Computed values

crystal, system, functional, remark, O 1s XPS binding energy shift (initial-state approximation) referenced to the mean of all O sites in the defect-free film [eV], "O 1s binding energy shift without final-state effects, relative to the same atom in the absence of the defect [eV]"
InGaZnO4 quenched into the amorphous state at 3 K ps⁻¹, "O atom (bonded to 1 In, 2 Ga and 1 Zn; 3.53 Å from the defect) at interstitial H (charge -1; as a hydroxyl; nearest metals Ga at 2.4 Å, Ga at 2.5 Å, Zn at 2.5 Å, Ga at 2.8 Å and In at 2.8 Å)", r²SCAN, "not checked against measurements; a learned potential made the glass; the structure isn't a minimum in HSE06; metals trap two of the electrons, and in HSE06 such forms are almost never as stable as charge +1; includes a lasting rearrangement of the glass; without the cell's charged background, about 0.2 eV higher per unit of positive charge; with the core hole its sign may differ", 0.16, -0.13